DFT results

C$_6$H$_8$CdN$_{10}$O$_2$ (space group #43) / r2SCAN+rVV10 shifted to the HSE06 gap / direct absorption onset at α = 1 μm⁻¹: 5.71 eV / calculated absorption threshold measured from the band-gap energy: 0.04 eV / direct absorption onset at α = 10 μm⁻¹: 5.75 eV / direct absorption coefficient at 589 nm: 0.00 per μm / ideal solar cell efficiency for a 0.5 μm thick absorber with direct absorption only: 0.0 %